the reaction 1/2 [RuCl2(CO)3]2(g) → Ru(s) + Cl2(g) + 3 CO(g) was studied in ωB97M(2) with measured sublimation enthalpies (remark: the same calculation in ωB97M-V missed its lab check), where its reaction enthalpy ΔH at T = 298 K equals 4.51 eV.
Within ωB97M-V with measured sublimation enthalpies and rev-vdW-DF2's formation energy of the solid, the reaction NiCp2(g) + SiH4(g) → NiSi(s) + 2 CpH(g) + H2(g) (remark: this method missed its lab check) is found to have a reaction enthalpy ΔH at T = 298 K of -1.95 eV.
Within CCSD(T) with measured sublimation enthalpies and rev-vdW-DF2's formation energy of the solid, the reaction Ru(acac)2(CO)2(g) + 1/2 Si2H6(g) → RuSi(s) + 2 CH3CHO(g) + 2 C2H4(g) + 4 CO(g) + 1/2 H2(g) (acac: acetylacetonate) is found to have a reaction enthalpy ΔH at T = 298 K of 2.68 eV.
Within CCSD(T) with measured sublimation enthalpies and rev-vdW-DF2's formation energy of the solid, the reaction IrF6(g) + 4/5 Si2H6(g) → IrSi(s) + 3/5 SiHF3(g) + 21/5 HF(g) is found to have a reaction enthalpy ΔH at T = 298 K of -12.11 eV.
the reaction Mo((CH3)3CN)2Cl2(g) + CH3CH(CH3)OH(g) → Mo(s) + 2 CH3C(CH2)CH3(g) + CH3C(CH3)O(g) + H2(g) + N2(g) + 2 HCl(g) was studied in CCSD(T) with measured sublimation enthalpies, where its reaction enthalpy ΔH at T = 298 K equals 2.07 eV.
the reaction 2 RuH2(PF3)4(g) + 3/2 Si2H6(g) → Ru2Si3(s) + 8 PF3(g) + 13/2 H2(g) was studied in CCSD(T) with measured sublimation enthalpies and rev-vdW-DF2's formation energy of the solid, where its reaction enthalpy ΔH at T = 298 K equals 0.50 eV.
the reaction Rh(C2H4)2(acac)(g) + 8 H2O(g) → Rh(s) + 2 C2H4(g) + 5 CO2(g) + 23/2 H2(g) (acac: acetylacetonate) was studied in CCSD(T) with measured sublimation enthalpies, where its reaction enthalpy ΔH at T = 298 K equals 3.62 eV.
the reaction Ir(EtCp)(cod)(g) + Al(CH3)3(g) → IrAl(s) + 18/7 cyclo[C(CCH2)CHCHCHCH](g) + 51/7 H2(g) (cod: 1,5-cyclooctadiene) was studied in ωB97M(2) with measured sublimation enthalpies and rev-vdW-DF2's formation energy of the solid (remark: the same calculation in ωB97M-V missed its lab check), where its reaction enthalpy ΔH at T = 298 K equals 7.89 eV.
Within ωB97M-V with measured sublimation enthalpies and rev-vdW-DF2's formation energy of the solid, Co(CO)$_{4}$(g) + 2 SiH$_{4}$(g) → CoSi$_{2}$(s) + 4 CO(g) + 4 H$_{2}$(g) (remark: this method missed its lab check) is found to have a reaction enthalpy ΔH at T = 298 K of -1.69 eV.
the reaction 3 Rh(acac)(CO)2(g) + 4/3 Si3H8(g) → Rh3Si4(s) + 3 CH3CCH(g) + 3 CH2CO(g) + 6 CO(g) + 23/6 H2(g) + 3 H2O(g) (acac: acetylacetonate) was studied in ωB97M(2) with measured sublimation enthalpies and rev-vdW-DF2's formation energy of the solid (remark: the same calculation in ωB97M-V missed its lab check), where its reaction enthalpy ΔH at T = 298 K equals 4.59 eV.
Within ωB97M(2) with measured sublimation enthalpies and rev-vdW-DF2's formation energy of the solid, the reaction Ti(CH3)2Cp2(g) + 2 SiCl4(g) + 8 H2(g) → TiSi2(s) + 6 C2H4(g) + 8 HCl(g) (remark: the same calculation in ωB97M-V missed its lab check) is found to have a reaction enthalpy ΔH at T = 298 K of 6.95 eV.
Within CCSD(T) with measured sublimation enthalpies and rev-vdW-DF2's formation energy of the solid, the reaction MoO2Cl2(g) + 10 SiH3Cl(g) → MoSi2(s) + 6 SiCl2(g) + 2 SiO(g) + 15 H2(g) is found to have a reaction enthalpy ΔH at T = 298 K of 7.17 eV.
Within ωB97M(2) with measured sublimation enthalpies and rev-vdW-DF2's formation energy of the solid, the reaction TiCl4(g) + 14/3 Al(CH3)2Cl(g) + 7/2 H2(g) → TiAl(s) + 7/3 Al(CH3)Cl2(g) + 4/3 AlCl3(g) + 7 CH4(g) (remark: the same calculation in ωB97M-V missed its lab check) is found to have a reaction enthalpy ΔH at T = 298 K of -4.48 eV.
Within CCSD(T) with measured sublimation enthalpies, the reaction Ir(Me-amd)(CO)2(g) + 1/4 O2(g) → Ir(s) + CH3NC(CH3)NCH2(g) + 2 CO(g) + 1/2 H2O(g) (Me-amd: N,N'-dimethylacetamidinate) is found to have a reaction enthalpy ΔH at T = 298 K of 0.73 eV.
Within ωB97M-V with measured sublimation enthalpies and rev-vdW-DF2's formation energy of the solid, WCl$_{6}$(g) + 5 SiH$_{2}$Cl$_{2}$(g) → WSi$_{2}$(s) + 3 SiCl$_{2}$(g) + 10 HCl(g) (remark: this method missed its lab check) is found to have a reaction enthalpy ΔH at T = 298 K of 5.79 eV.
the reaction RhCp(CO)2(g) + AlI3(g) + 1/2 H2(g) → RhAl(s) + CpH(g) + 2 CO(g) + 3/2 I2(g) was studied in ωB97M(2) with measured sublimation enthalpies and rev-vdW-DF2's formation energy of the solid (remark: the same calculation in ωB97M-V missed its lab check), where its reaction enthalpy ΔH at T = 298 K equals 2.06 eV.